Simulation summary

Li atom dissolved interstitially in amorphous Ru$_{80}$P$_{20}$, relaxed from the largest voids, mean over sites | r2SCAN (remark: a learned potential made the glass) | electrons lost by Li at its resting site (Bader analysis) 0.82 e | QTAIM atomic volume of Li at the equilibrium position 2.6 Å^3 | local moment on the Li atom at its resting site 0 μ_B | nearest-neighbour distance from Li at its equilibrium position 2.34 Å
BAs (F-43m) with Te on 3.12% of the As sites (1.1×10²¹ cm⁻³), periodic array of neutral dopants, at the undoped r2SCAN lattice, no spin-orbit coupling | r2SCAN (remark: the same calculation in HSE06 missed its lab check) | E$_{F}$ − E$_{V}$ 1.617 eV | m*$_{opt}$ (electrons) 0.377 m0 | bare free-carrier plasmon energy 2.04 eV
monoclinic zirconium dioxide (space group P2$_{1}$/c), fluorine on the oxygen site next to yttrium on the zirconium site, charge -1, spin 1/2, on the O site with 3 Zr at a mean 2.09 Å, about C1 symmetry, nucleus: Zr with 7 O at 2.05 to 2.30 Å, 3.31 Å from the atom with the most spin | HSE06 (remark: hardly checked against measurements for such a metal; much of the isotropic part may be the PAW potential's error; the isotropic part is numerically unsure by about 3 MHz; the orbital term is left out, and may be large; the isotropic part lacks core polarization) | ⁹¹Zr isotropic hyperfine coupling constant 10.3 MHz
DB_In (back bonds to 2 As + 1 O) near the Al$_{2}$O$_{3}$/InAs interface on the In-terminated (001) face of InAs, 0.7 Å into the InAs from interface 2, the lower cation-terminated (001) face of InAs against Al2O3, total charge 0, reaction: In• + NH3 → In-NH2 + H | r²SCAN + harmonic transition-state theory (remark: one path at one site in one model; the released atom ends up bonded, not free; more than one step, with one saddle converged; a carrier stays in the bands, so the reacting atoms have another charge; only H's modes are counted, with one too many at the saddle; no tunnelling; not checked against measurements) | forward H/D kinetic isotope effect at 125 °C 2.9 | forward H/D kinetic isotope effect at 400 °C 1.7 | kinetic isotope effect on the reverse rate constant, k$_{H}$/k$_{D}$, at 125 °C 1.1 | kinetic isotope effect on the reverse rate constant, k$_{H}$/k$_{D}$, at 400 °C 1.0
fluorine-terminated m-ZrO$_{2}$(-111) with a F surface density of 18.0 nm⁻², reaction Zr* + 4 F* + 4 HCOOH(g) → Zr vacancy + Zr(HCOO)4(g) + 4 HF(g) at a top Zr atom (originally bonded to 6 F; already out on the surface, 6.4 Å from its lattice site), in a rebuilt form of the surface, 1.33 nm² cell | r²SCAN+rVV10 (remark: this method missed its lab check on which materials etch; the last uptake includes an O atom's return to its site; the surface has many rebuilt forms, and lower ones may exist; the surface is metastable, as it has a lower form) | net reaction energy per atom removed 3.26 eV
amorphous Ga2O3, O atom (bonded to 3 Ga at 1.87 to 1.93 Å) (the highest in coupling of 3 such), defect-free, quenched sample 8 | HSE06 on r²SCAN geometries (remark: such values missed their lab check; a learned potential made the glass) | oxygen-17 quadrupolar coupling C_Q 6.10 MHz
F_O defect in a-In-Ga-O (In/Ga = 1/5), at an O site originally bonded to Ga at 1.87 Å, Ga at 1.89 Å, In at 2.13 Å | DD-PBE0 (remark: a learned potential made the glass; not checked against measurements; one site in one model) | Fermi level, counted upwards from the conduction band minimum, at which the ion takes two electrons and parts into a neutral O vacancy and a distant ion (charge +1) -0.05 eV
wurtzite GaN (space group P63mc), Hg on Ga's site, charge +1, spin 1, about Cs symmetry, nucleus: Ga with 4 N at 1.93 to 1.96 Å, 3.92 Å from the atom with the most spin, mean of 2 alike | HSE06 | ⁶⁹Ga quadrupole coupling constant -9.47 MHz | η$_{Q}$ 0.82 | ∫(ρ↑ − ρ↓) dV over the atom's Voronoi cell 0.001 electrons | s-projected spin magnetization within the atom's PAW sphere -0.002 electrons | d-projected spin magnetization within the atom's PAW sphere 0.004 electrons
amorphous SiO2 with 2.1 OSiMe3 and 2.1 OH per nm², recoil ejection of H from the surface, kick along the outward normal to the H atom, which has 1 H-O bond to the surface and lies 3.80 Å below the highest atom, 1.45 nm² cell at 0 K, one trajectory after a recoil of 8.55 eV | r²SCAN molecular dynamics (remark: a learned potential made the glass) | peak pull-back force F$_{max}$(H) 4.86 eV/Å | H height change z − z$_{0}$ at the peak restoring force 0.89 Å | exit angle relative to the surface normal as the hydrogen breaks free 37 deg | kinetic energy of the outgoing hydrogen atom transverse to the surface normal as it comes free 0.70 eV | lattice kinetic energy as the departing H atom clears the slab 0.70 eV | maximum atomic displacement in the slab as the H atom clears the surface 0.35 Å
hafnon (hafnium orthosilicate), tungsten on the silicon site | r²SCAN with HSE06 band edges | ZPL of the conduction-band-to-defect transition (initial charge state +2) 3.86 eV | Franck-Condon shift d$_{FC}$ for capture of an electron by a center of charge +2 1.28 eV | mean phonon energy ħω for electron capture at q = +2 84 meV | lower bound on the Huang–Rhys factor S for electron capture in charge state +2 15.2 | classical electron capture barrier for charge state +2 1.31 eV | emission FWHM at 300 K for electron capture in charge state +2 0.80 eV
solid Y(C12H24N3)3 (C12H24N3 has SMILES CC(C)N=C([N-]C(C)C)N1CCCCC1), molecular crystal, space group P-1, 2 formula units per primitive cell, hypothetical packing copied from the Ce analogue | rev-vdW-DF2 (remark: this method missed its lab check on differences between like compounds; this functional's sublimation energies depend on the pseudopotentials) | static energy of sublimation ΔE$_{sub}$, phonons and molecular vibrations excluded 183.6 kJ mol⁻¹ | ΔH$_{sub}$(298 K) estimated as ΔE$_{static}$ − 2RT 178.7 kJ mol⁻¹ | negative of the intermolecular lattice energy 193.2 kJ mol⁻¹ | energy change upon gas-phase geometry optimization of a molecule extracted from the crystal -9.6 kJ mol⁻¹
gaseous AlH3(PH3), name: trihydrido(phosphine)aluminium | binary-encounter-Bethe (BEB) theory on G0W0 levels//ωB97X-D3(BJ) (remark: not checked against measurements) | electron energy at the ionization cross section maximum 56 eV
non-crystalline Ga-Zn oxide of metal composition Ga:Zn = 5:1, O atom (neighbours Ga at 1.84 Å (which has 3 O), Ga at 1.86 Å (4 O), Zn at 2.04 Å (5 O); 3.13 Å from the defect) at an O vacancy holding one H (charge 0; as H on metal; the missing O was bonded to 3 Ga; nearest metals Ga at 1.5 Å, Ga at 2.9 Å, Ga at 3.1 Å, Ga at 3.2 Å and Ga at 3.3 Å) | r2SCAN (remark: not checked against measurements; a learned potential made the glass; this form is never the stable one in HSE06) | isotropic hyperfine interaction constant of the ¹⁷O nucleus -57.1 MHz | ¹⁷O hyperfine principal value (smallest in magnitude) -43.0 MHz | intermediate-magnitude principal component of the oxygen-17 hyperfine interaction -43.3 MHz | largest-magnitude principal value of the ¹⁷O hyperfine tensor -85.0 MHz
N$_{2}$O on Ir(111) with 2.5 Me-amd nm⁻² preadsorbed, 1.61 nm² cell, Me-amd: N,N'-dimethylacetamidinate | optB88-vdW//rev-vdW-DF2 (remark: the same calculation in rev-vdW-DF2 missed its lab check on clean surfaces; the clean surface's cell may differ in width) | shift in adsorption energy vs. the clean surface (positive if weaker) -0.55 eV
the reaction (MeCp)* → cyclo[C(CH3)CHCCHCH]* + H* on Al-terminated D023-ZrAl3(110) | harmonic transition-state theory on r²SCAN+rVV10//rev-vdW-DF2 (remark: the same calculation in rev-vdW-DF2 missed its lab check on barriers) | log10 of the forward rate constant in s⁻¹ at 200 °C 0.6 | log10 of the forward rate constant in s⁻¹ at 300 °C 2.7 | log10 of the forward rate constant in s⁻¹ at 400 °C 4.2 | lg(k$_{rev}$/s⁻¹) at 300 °C, site-normalised, unit coverages 4.5
a Ge vacancy near the interface of HfO2 on Ge(001), 7.5 Å into the Ge from interface 1, the upper (001) face of Ge against HfO2, at a site bonded to 4 Ge | HSE06 (remark: one site in one model; a nearby site is lower; a lower state of another sort isn't counted; not converged with the cell's size; this method missed its lab check) | defect level (0/-1) above E$_{V}$ of germanium 0.20 eV | trap level depth E$_{c}$ − E$_{t}$ for the 0/-1 transition, relative to E$_{c}$ of germanium 0.47 eV | E$_{t}$ − E$_{v}$ (0/-1), a-HfO$_{2}$ 1.99 eV | E$_{C}$ − E$_{t}$ (0/-1, a-HfO$_{2}$) 3.56 eV